At the PBEsol level, a Nb atom occupying a Mg lattice site (NbMg) in MgO (magnesium oxide) (in the q = +3 charge state) shows a d(Nb–O) for the 6 closest O atoms of 2.00 angstrom and a spring constant along the Nb–O axis for each of the 6 nearest O atoms of 7.6 eV/Å². At the PBEsol level, a Nb atom occupying a Ga lattice site (NbGa) in beta-gallium oxide in #12 (octahedral Ga site, +2 charge state) shows an interatomic distance r between Nb and its 5th–6th closest O atoms of 2.11 angstrom and a k_stretch(Nb–O) for the 5th–6th nearest O of 2.6 eV/Å².